{"formula": "gaseous RuF4⁺", "case": "doublet, cation of: ruthenium tetrafluoride", "xc": "ωB97X-D3(BJ)", "remark": "a ground state's spin is unsure", "Hirshfeld charge on the Ru atom [e]": 1.24, "Hirshfeld charge on each F atom [e]": -0.06, "Hirshfeld spin population on the Ru atom": 0.67, "Hirshfeld spin population on each F atom": 0.08}